When the second saddle point along the reaction path for In–As bond rupture by HF in water-solvated In(OH)2(H2O)-AsH2 (cluster model for InAs) (4 further explicit waters, etchant at 1 mol/L, a path on which the metal first binds the new group; at this point: 3 H transfers) is calculated with ωB97M-V/SMD//B3LYP-D4, the Wiberg index of the scissile In–As bond to the leaving group is 0.73, the IAO charge on the central In atom is 1.41 e and the IAO charge q(As) of the leaving atom is 0.04 e.
When the 2nd TS for In-As cleavage with OH⁻(aq) as the etching species and the In(OH)2(H2O)-AsH2 cluster standing in for InAs (4 further explicit waters, etchant at 1 mol/L, hydrolysis; at this point: H transfer) is calculated with ωB97M-V/SMD//B3LYP-D4, the Wiberg index of the scissile In–As bond to the leaving group is 0.05, the IAO charge on the central In atom is 1.55 e and the IAO charge q(As) of the leaving atom is -0.37 e.